Simulation summary

r2SCAN+rVV10 with HSE06 band edges gives an iodine self-interstitial in PbIBr (space group Pnma, #62) (remark: further charges may be stable) an emission width at 300 K (electron capture at charge 0) of 0.49 eV.

DFT (r2SCAN) gives the (10-11) face of NaPt₃B (space group P6/mmm, #191) (outermost layer Na, subsurface 3 Pt and, on the other side, outermost layer 3 Pt, subsurface B) a mean surface energy of 1.66 J/m² and a mean tensile surface stress averaged over directions of 1.6 N/m.

r2SCAN with HSE06 band edges predicts that an interstitial hydrogen atom in Ca₂Ge (space group Fm-3m, #225) (at the defect's most favorable μ limit) (remark: further charges may be stable) has a formation energy with Fermi level in mid gap of 0.58 eV.

DFT (r2SCAN) gives the (001) face of BaSn (space group Cmcm, #63) (outermost layer a half-occupied layer of BaSn, subsurface BaSn) a work function of 2.92 eV.

DFT (r2SCAN) gives the (010) face of Nb₃AlC (space group Cmcm, #63) (outermost layer Al, subsurface 2 Nb) a surface energy of 2.48 J/m².

hybrid DFT (HSE06) predicts that a cation–anion Schottky pair in rock-salt NaCl has a formation energy (far apart and fully charged) of 2.04 eV.

r2SCAN+rVV10 with HSE06 band edges gives a selenium vacancy in Ga₂TeSe₄ (space group I4/m, #87) a unpaired electrons (charge +2) of 0.00, a unpaired electrons (charge 0) of 0.00 and a unpaired electrons (charge -1) of 1.

r2SCAN with HSE06 band edges predicts that a nitrogen-for-oxygen substitution in CaB₄O₇ (space group Pmn2₁, #31) (4b position, fractional coordinates 0.23, 0.86, 0.66, optimal growth conditions for forming the defect) (remark: further charges may be stable) has a formation energy with Fermi level in mid gap of 0.44 eV.

hybrid DFT (HSE06) predicts that F on O's site in Ge(SeO3)2 (space group Pa-3) has a transition level above valence band (+1/0) of 2.76 eV, a transition level below conduction band (+1/0) of 2.33 eV, a transition level above valence band (0/-1) of 4.13 eV and a transition level below conduction band (0/-1) of 0.96 eV.

r2SCAN with HSE06 band edges gives Ru vacancy in Hf2RuPdBi2 (space group I-42d) (in the growth that favours it most) a formation energy with Fermi level at valence band top (charge +2) of 0.27 eV, a formation energy with Fermi level at valence band top (charge +1) of 0.81 eV and a formation energy with Fermi level at valence band top (charge 0) of 1.35 eV.

DFT (r2SCAN) gives a phosphorus-for-silicon substitution paired with an oxygen-for-carbon substitution in 3C-SiC (space group F-43m, #216) a binding energy (positive if they attract) (O_C(+2) + P_Si(+1) → O_C–P_Si(+3)) of -1.55 eV, a binding energy (positive if they attract) (O_C(+1) + P_Si(+1) → O_C–P_Si(+2)) of -0.07 eV and a binding energy (positive if they attract) (O_C(0) + P_Si(+1) → O_C–P_Si(+1)) of 0.98 eV.

DFT (r2SCAN) predicts that the (001) face of Lu₂Ti₂O₇ (space group C2/m, #12) (outermost layer a half-occupied layer of O, subsurface Ti) has a filled surface states above valence top of 0.94 eV, an empty surface states below conduction bottom of 1.16 eV and a tensile surface stress averaged over directions of 0.0 N/m.

r2SCAN with HSE06 band edges gives interstitial Sr in SrSiN2 (space group P21/c) (remark: further charges may be stable) a transition level above valence band (+2/+1) of 3.08 eV, a transition level below conduction band (+2/+1) of 1.00 eV, a transition level above valence band (+1/0) of 3.65 eV and a transition level below conduction band (+1/0) of 0.43 eV.

hybrid DFT (HSE06) predicts that the (001) face of ordered ZnTe₀.₂Se₀.₈ (space group I-4m2, #119) (outermost layer a half-occupied layer of Zn, subsurface Se, Zn, Se, Zn, Se, Zn and Se, from the bulk band edges) has an ionization potential of 5.66 eV.

hybrid DFT (HSE06) predicts that diffusion of interstitial sulfur in garnet Y₃Al₅O₁₂ (2+ charge state) has a migration barrier (in all three dimensions) of 1.41 eV.

r2SCAN with HSE06 band edges gives an arsenic-for-sulfur substitution in CuSCN (space group P6₃mc, #186) (remark: further charges may be stable) a unpaired electrons (charge 0) of 1 and a unpaired electrons (charge -1) of 0.00.

r2SCAN with HSE06 band edges predicts that a selenium vacancy in YCuSe₂ (space group C2/m, #12) (Wyck. 4i, x/a = 0.38, y/b = 0, z/c = 0.71) (remark: further charges may be stable) has an emission width at 300 K (electron capture at charge +2) of 0.36 eV.

r2SCAN+rVV10 predicts that Sr₂P (space group Cmce, #64) has a calculated layer band gap of 0.00 eV.

DFT (r2SCAN) gives the (110) face of Zr₆Rh₇Al₁₆ (space group Fm-3m, #225) (outermost layer 2 Al, subsurface 2 Zr) a work function of 4.18 eV.

r2SCAN with HSE06 band edges gives a vanadium-for-tungsten substitution in RbLaW₂O₈ (space group C2/m, #12) (Wyck. 4i, x/a = 0.3, y/b = 0, z/c = 0.07) a unpaired electrons (charge +2) of 1, a unpaired electrons (charge +1) of 0.00, a unpaired electrons (charge -1) of 0.00 and a unpaired electrons (charge -2) of 1.

PBE0 gives Si on Hf's site next to W on Hf's site in HfZrO4 (space group Pc) (an ordered alloy) (remark: some electrons of Si_Hf–W_Hf(-6) may be the host's own; Si_Hf–W_Hf(-6) may not be converged; the host may rearrange around Si_Hf–W_Hf(-6); some electrons of Si_Hf(-2) may be the host's own; some electrons of W_Hf(-4) may be the host's own) a binding energy (positive if they attract) (Si_Hf(-2) + W_Hf(-4) → Si_Hf–W_Hf(-6)) of -0.38 eV.

DFT (r2SCAN) predicts that the (001) surface of tetragonal CaTiO3 (space group I4/mcm) (ending in TiO2 over CaO, from the bulk band edges) has an electron affinity of 3.86 eV.

DFT (r2SCAN) gives the (0001) face of ordered LaNiSb₀.₅As₀.₅ (space group P-6m2, #187) (outermost layer La, subsurface NiAs) a work function of 3.19 eV.

DFT (r2SCAN) predicts that a dilute Ru dopant in body-centered tetragonal In (remark: it replaces In) has a heat of solution from its element of 1.21 eV, a heat of solution at saturation of 2.19 eV and a change of volume of -28.0 Å³ per solute atom.

DFT (r2SCAN) gives the (001) face of La₂GaN₃ (space group C2/c, #15) (outermost layer N, subsurface La) a filled surface states above valence top of 0.17 eV and a tensile surface stress averaged over directions of 1.1 N/m.

r2SCAN with HSE06 band edges gives an interstitial hydrogen atom in Bi₆ZnO₇(PO₄)₂ (space group C2, #5) a transition level above valence band (+1/-1) of 3.25 eV and a transition level below conduction band (+1/-1) of 0.81 eV.

hybrid DFT (HSE06) gives the (100) face of BiZn₂VO₆ (space group P-1, #2) (outermost layer O, subsurface O and O, from the bulk band edges) an ionization potential of 7.12 eV.

hybrid DFT (HSE06) predicts that Te vacancy in Sc2Te3 (space group Fddd) (site 32h at 0.12 0.37 0.54) (remark: further charges may be stable) has a transition level above valence band (+2/+1) of 0.57 eV, a transition level below conduction band (+2/+1) of 0.04 eV, a transition level above valence band (+1/0) of 0.61 eV and a transition level below conduction band (+1/0) of 0.00 eV.

hybrid DFT (HSE06) gives the (100) surface of Zn4B6O12S (space group I-43m) (ending in half a plane of B over 2 Zn, from the bulk band edges) an electron affinity of 2.31 eV.

r2SCAN with HSE06 band edges gives a palladium vacancy in Hf₂Pd₂AlSb (space group I-42d, #122) (at the defect's most favorable μ limit) a formation energy with Fermi level at valence band top (charge 0) of 1.96 eV.

r2SCAN+rVV10 with HSE06 band edges predicts that selenium on the aluminum site in ordered AgAlTe₀.₅Se₁.₅ (space group C2, #5) (at the defect's most favorable μ limit) (remark: further charges may be stable) has a formation energy with Fermi level in mid gap of 2.46 eV.

r2SCAN+rVV10 gives a random alloy of Zn0.1Cd0.9Te (space group P63mc) a mixing energy of 2.9 meV/atom, an interaction parameter of 0.065 eV per shared site, a density of 5.76 g/cm³ and a volume above Vegard's law of -0.1 %.